Computed values

Calculations on an O atom (bonded to 2 In and 1 Ga at 1.80 to 2.13 Å) in amorphous In-Ga oxide (In:Ga = 1:5) (defect-free, quenched sample 2) with r2SCAN (remark: such values missed their lab check; a learned potential made the glass) yield a quadrupole coupling C_Q of ¹⁷O of 5.88 MHz and a field-gradient asymmetry η of 0.69.
With LDA, we obtain for Hf$_{0.5}$Zr$_{0.5}$O$_2$:La (Pca2₁, 6.25% cation-site substitution, 1.56% of O sites vacant for charge balance) (ε$_{biax}$ = -1%, (001) film, one Hf$_{15}$Zr$_{15}$La$_2$O$_{63}$ SQS, monodomain, axes: 1 long, 3 along P (P = 0 in fluorite)) (remark: not checked against measurements) a piezoelectric constant e33 of -1.45 C/m², a piezoelectric constant e31 of -0.87 C/m², a piezoelectric constant e32 of -1.60 C/m², a piezoelectric constant e15 of -0.08 C/m² and a piezoelectric constant e24 of 0.77 C/m².
With r²SCAN on HSE06 geometries, we obtain for the V$_{\mathrm{Si}}$-N$_{\mathrm{C}}$ complex in 4H-SiC [P6$_3$mc, no. 186] (4H polytype, charge -1, spin 1, on the hexagonal site of C and the quasi-cubic site of Si, about Cs symmetry, nucleus: Si with 4 C at 1.82 to 1.90 Å, 1.82 Å from the atom with the most spin, mean of 2 alike, the higher in isotropic coupling's size of 2 such) a net spin on the atom (in its Voronoi cell) of 0.003 electrons.
Calculations on the first transition state in the aqueous cleavage of the Ge-H bond of Ge(SiH3)(OH)2-H (a cluster model of SiGe) by water (3 further explicit waters, in pure water, associative path; at this point: Ge-O forms and 2 H transfers) with ωB97M-V/SMD//B3LYP-D4 yield a Ge-H Wiberg bond order (bond to the leaving group) of 0.89, an intrinsic atomic orbital charge on the central Ge of 0.98 e, an intrinsic atomic orbital charge on the leaving H of -0.13 e and a Ge-O Wiberg bond order (forming bond) of 0.45.
Calculations on electron-impact dissociative attachment of FeOCl$_2$ gas forming FeOCl and Cl⁻ with ωB97M-V//ωB97X-D3(BJ) (remark: not checked against measurements; the double hybrid and the other functionals disagree; a ground state's spin is unsure) yield a thermochemical threshold energy at 0 K of -1.40 eV.
Calculations on one triplet O2 molecule in porous organosilica glass (SiCOH) with Me/Si = 2/3 (simulation cell: Si$_{27}$C$_{18}$O$_{45}$H$_{54}$) with transition-state theory on rev-vdW-DF2 on r²SCAN+rVV10 geometries (remark: not checked against measurements; the glass is a bond-switching model; the search can miss sites where the gas takes an electron or reacts; may be far too high, as there is hardly a barrier; uncertain by an order of magnitude or more; a real film may be far more permeable; in some cells the top is approximate, as no saddle converged, or a lower path may be missing) yield a log10 of the permeability in mol/(m s Pa) (dilute gas, 25 °C, median over 5 cells) of -11.2, a log10 of the permeability in mol/(m s Pa) (dilute gas, 200 °C, median over 5 cells) of -11.7 and a log10 of the permeability in mol/(m s Pa) (dilute gas, 400 °C, median over 5 cells) of -11.8.
With r²SCAN+rVV10, we obtain for a C atom (bonded to 3 H and Hf) of intact adsorbed HfCp2Me2 on Mo(110) with one threefold-site O atom per two top-layer Mo atoms (2×1 periodicity) (at a coverage of 0.89/nm²) (remark: at best metastable, as a reacted form is lower) a bond length C-H of 1.10 Å, a bond length C-Hf of 2.24 Å and a height above the adsorbate-free surface's top heavy atom of 3.2 Å.
Calculations on the initial uptake of MoCl5 after the inhibitor (dimethylamino)trimethylsilane (100 Pa; a full layer wherever it stays) on disordered RuO2 layer on Ru(0001), with 3.8 OH per nm² (a model of ruthenium's native oxide) versus amorphous SiO2 with 4.1 OH per nm² (precursor at 10 Pa) with transition-state theory on r²SCAN+rVV10 (no better than guessing on published processes) (remark: this method missed its lab check on sticking probabilities; first steps on ideal surfaces, not a film's selectivity; one patch of a glass that a learned potential made; the limits are for a further step that takes 1 s or no time; the slab has a lower form; this approach missed its lab check on selectivity; uptake on oxidised Ru may be too low) yield a lower limit of log10 of the uptake rate on oxidised Ru over that on SiO2 (250 °C) of 2.2 and a upper limit of log10 of the uptake rate on oxidised Ru over that on SiO2 (250 °C) of 8.9.